Simulation summary

m-ZrO2 (001) slab in vacuum (P21/c, 6 cation layers), each surface carrying 2 added HF per 27 Å² | LDA on r2SCAN+rVV10 geometries (remark: not checked against measurements; sensitive to the arrangement of H) | unsigned vacuum potential jump ΔV_vac between opposite faces: 0.00 eV